First-principles data

PBEsol predicts that Si: silicon with 2 O and 1 H added, in charge state −1, structure 3dafbf has an E − E_start of -0.42 eV.